clean amorphous HfO2 surface, ligand transfer O* + Hacnac → O-H* + acnac* (acnac = 4-iminopent-2-en-2-olate), which hands acnac to a top Hf atom (originally bonded to 5 O), cell area 1.19 nm² / rev-vdW-DF2//r2SCAN+rVV10 (remark: not checked against measurements; one patch of a glass that a learned potential made) / Ea from the adsorbed state 0.41 eV / relative energy of the transition state, with the separated reactants as zero -1.79 eV / reverse reaction barrier 0.00 eV
the gas-phase dissociation MgH(tBu) → Mg(tBu) + H / CCSD(T)//ωB97X-D3(BJ) (remark: not checked against measurements) / dissociation energy at 0 K 2.87 eV
Si(100)-(2×1), with one H on each dimer atom, etch step H2O2(g) → H2O (near the surface, with no covalent bond to it) + O (on a further Si and a further Si), with the surface's Si-Si parted (the first reaction of H2O2 near the Si-Ge back bond of (*Ge)2(*GeH)SiH; Ge in place of three of the site's Si neighbours), 1.18 nm² cell / transition-state theory on RPBE//r2SCAN+rVV10 (remark: r2SCAN+rVV10 missed its lab check on barriers; another bond may react more easily) / log10 of the rate per empty site in s⁻¹ for gas-phase reactant at 1 Torr crossing the barrier at 25 °C -14.2 / log10 of the rate per empty site in s⁻¹ for gas-phase reactant at 1 Torr crossing the barrier at 250 °C -7.1 / log10 of the rate per empty site in s⁻¹ for gas-phase reactant at 1 Torr crossing the barrier at 600 °C -3.2
intermetallic Al2Ti in Cmmm, hop of a host Ti atom into an adjacent Ti vacancy, jump distance 2.99 Å, fractional displacement (0.5, 0.19, 0), cell with a < b / r2SCAN + a wind-force scattering model (remark: this method missed its lab check; rough, as the atom's moment jumps along the path; not relaxed in its magnetic state; its sign is often wrong in transition metals) / electron-wind coefficient K = Z*_wind ρ for current along the jump (negative for a push along the electron flow) -27 micro-ohm cm / electron-wind coefficient K = Z*_wind ρ for current along a (negative for a push along the electron flow) -111 micro-ohm cm / electron-wind coefficient K = Z*_wind ρ for current along b (negative for a push along the electron flow) 35 micro-ohm cm